## gas-phase electron-impact dissociative ionization Si(SiH3)Cl3 + e⁻ → Cl⁺ + Si(SiH3)Cl2 + 2e⁻
CCSD(T)//ωB97X-D3(BJ) results
remark: not checked against measurements
E_th (thermochemical, 0 K): 17.51 eV

## PbF⁻ + O dissociation channel of electron attachment to an isolated PbOF molecule
r²SCAN-D4//ωB97X-D3(BJ) results
remark: not checked against measurements
E_th (thermochemical, 0 K): 1.82 eV

## the gas-phase dissociative electron attachment e⁻ + SiS → Si + S⁻
PBE0-D3(BJ)//ωB97X-D3(BJ) results
remark: not checked against measurements
E_th (thermochemical, 0 K): 4.09 eV

## gas-phase dissociative electron attachment e⁻ + ZnCl(acac) → ZnCl + acac⁻, acac: acetylacetonato
PBE0-D3(BJ)//ωB97X-D3(BJ) results
remark: not checked against measurements
E_th (thermochemical, 0 K): 1.35 eV

## reaction W(C6H6)(g) + e⁻ → W⁻(g) + C6H6(g)
ωB97M-V//ωB97X-D3(BJ) results
remark: not checked against measurements; a ground state's spin is unsure
E_th (thermochemical, 0 K): 0.89 eV

## gas-phase electron-impact dissociative ionization Ta(GeH3)Cl4 + e⁻ → Cl⁺ + Ta(GeH3)Cl3 + 2e⁻
PBE0-D3(BJ)//ωB97X-D3(BJ) results
remark: not checked against measurements
E_th (thermochemical, 0 K): 16.84 eV

## HfCl2Br⁻ + Br dissociation channel of electron attachment to an isolated HfCl2Br2 molecule
B2GP-PLYP-D3(BJ)//ωB97X-D3(BJ) results
remark: not checked against measurements
E_th (thermochemical, 0 K): 3.27 eV

## gas-phase dissociative electron attachment e⁻ + CH3C≡CH → C2H⁻ + CH3, parent molecule: propyne
ωB97M-V//ωB97X-D3(BJ) results
remark: not checked against measurements
E_th (thermochemical, 0 K): 2.43 eV

## gas-phase dissociative electron attachment e⁻ + BH(NMe3) → BH⁻ + NMe3
PBE0-D3(BJ)//ωB97X-D3(BJ) results
remark: not checked against measurements; a ground state's spin is unsure
E_th (thermochemical, 0 K): 0.82 eV

## gas-phase DEA channel GaF2(NH2) + e⁻ → GaF2 + NH2⁻
PBE0-D3(BJ)//ωB97X-D3(BJ) results
remark: not checked against measurements
E_th (thermochemical, 0 K): 3.04 eV

## RhCl⁻ + F dissociation channel of electron attachment to an isolated RhFCl molecule
PBE0-D3(BJ)//ωB97X-D3(BJ) results
remark: not checked against measurements
E_th (thermochemical, 0 K): 2.45 eV

## gas-phase ion-pair formation e⁻ + InH(OEt) → In(OEt)⁺ + H⁻ + e⁻
B2GP-PLYP-D3(BJ)//ωB97X-D3(BJ) results
remark: not checked against measurements
E_th (thermochemical, 0 K): 8.51 eV

## reaction RhHCl2(g) + e⁻ → RhHCl(g) + Cl⁻(g)
r²SCAN-D4//ωB97X-D3(BJ) results
remark: not checked against measurements; a ground state's spin is unsure
E_th (thermochemical, 0 K): -0.20 eV

## gas-phase DEA channel NbO(NH2)2 + e⁻ → NbO(NH2) + NH2⁻
r²SCAN-D4//ωB97X-D3(BJ) results
remark: not checked against measurements
E_th (thermochemical, 0 K): 3.87 eV

## gas-phase ion-pair formation e⁻ + GaEt2Cl → GaEtCl⁻ + C2H5⁺ + e⁻
B2GP-PLYP-D3(BJ)//ωB97X-D3(BJ) results
remark: not checked against measurements
E_th (thermochemical, 0 K): 9.19 eV

## gas-phase electron-impact dissociative ionization AlBrI + e⁻ → I⁺ + AlBr + 2e⁻
r²SCAN-D4//ωB97X-D3(BJ) results
remark: not checked against measurements
E_th (thermochemical, 0 K): 12.32 eV

## the gas-phase ion-pair formation e⁻ + BH3(SMe2) → BH2(SMe2)⁺ + H⁻ + e⁻
CCSD(T)//ωB97X-D3(BJ) results
remark: not checked against measurements
E_th (thermochemical, 0 K): 9.16 eV

## gas-phase dissociative ionization e⁻ + H2 → H⁺ + H + 2 e⁻, parent molecule: hydrogen
PBE0-D3(BJ)//ωB97X-D3(BJ) results
E_th (thermochemical, 0 K): 17.88 eV

## the gas-phase dissociative electron attachment e⁻ + HfF3(NMe2) → HfF2(NMe2) + F⁻
B2GP-PLYP-D3(BJ)//ωB97X-D3(BJ) results
remark: not checked against measurements
E_th (thermochemical, 0 K): 3.52 eV

## gas-phase ion-pair formation e⁻ + Zn(OH)(acac) → Zn(acac)⁺ + OH⁻ + e⁻, acac: acetylacetonato
PBE0-D3(BJ)//ωB97X-D3(BJ) results
remark: not checked against measurements
E_th (thermochemical, 0 K): 9.30 eV

## the gas-phase dissociative ionization e⁻ + GaH3(NH3) → GaH3 + NH3⁺ + 2 e⁻
r²SCAN-D4//ωB97X-D3(BJ) results
remark: not checked against measurements
E_th (thermochemical, 0 K): 10.82 eV

## gas-phase dissociative ionization e⁻ + Sn(O)Me → SnO⁺ + CH3 + 2 e⁻
r²SCAN-D4//ωB97X-D3(BJ) results
remark: not checked against measurements
E_th (thermochemical, 0 K): 10.21 eV

## the gas-phase dissociative electron attachment e⁻ + PdCp → Pd + Cp⁻
B2GP-PLYP-D3(BJ)//ωB97X-D3(BJ) results
remark: not checked against measurements; a structure keeps a stray imaginary mode
E_th (thermochemical, 0 K): 0.05 eV

## gas-phase dissociative ionization e⁻ + Ti(NH2)(NMe2) → Ti(NMe2)⁺ + NH2 + 2 e⁻
CCSD(T)//ωB97X-D3(BJ) results
remark: not checked against measurements; a structure keeps a stray imaginary mode
E_th (thermochemical, 0 K): 10.16 eV

## the gas-phase dissociative ionization e⁻ + CH2SiMe3 → SiMe3⁺ + CH2 + 2 e⁻, parent molecule: trimethylsilylmethyl radical
PBE0-D3(BJ)//ωB97X-D3(BJ) results
remark: not checked against measurements
E_th (thermochemical, 0 K): 10.48 eV

## gas-phase ion-pair formation e⁻ + GeMeBr2 → GeBr2⁻ + CH3⁺ + e⁻
PBE0-D3(BJ)//ωB97X-D3(BJ) results
remark: not checked against measurements
E_th (thermochemical, 0 K): 9.70 eV

## the gas-phase ion-pair formation e⁻ + GaHEt2 → GaEt2⁺ + H⁻ + e⁻
CCSD(T)//ωB97X-D3(BJ) results
remark: not checked against measurements
E_th (thermochemical, 0 K): 8.53 eV

## gas-phase dissociative electron attachment e⁻ + SeMe(NHMe) → SeMe + NHMe⁻
r²SCAN-D4//ωB97X-D3(BJ) results
remark: not checked against measurements
E_th (thermochemical, 0 K): 1.78 eV

## reaction WCl2(NH2)(g) + e⁻ → WCl(NH2)(g) + Cl⁻(g)
CCSD(T)//ωB97X-D3(BJ) results
remark: not checked against measurements; a ground state's spin is unsure
E_th (thermochemical, 0 K): 1.02 eV

## gas-phase ion-pair formation e⁻ + Ru(acac)2(CO)2 → Ru(acac)2(CO)⁻ + CO⁺ + e⁻, acac: acetylacetonato
PBE0-D3(BJ)//ωB97X-D3(BJ) results
remark: not checked against measurements
E_th (thermochemical, 0 K): 14.70 eV

## the gas-phase dissociative ionization e⁻ + MoO2(NEt2) → MoO(NEt2) + O⁺ + 2 e⁻
r²SCAN-D4//ωB97X-D3(BJ) results
remark: not checked against measurements
E_th (thermochemical, 0 K): 20.48 eV

## reaction SiHBrI2(g) + e⁻ → SiHI2(g) + Br⁻(g)
B2GP-PLYP-D3(BJ)//ωB97X-D3(BJ) results
remark: not checked against measurements
E_th (thermochemical, 0 K): 0.46 eV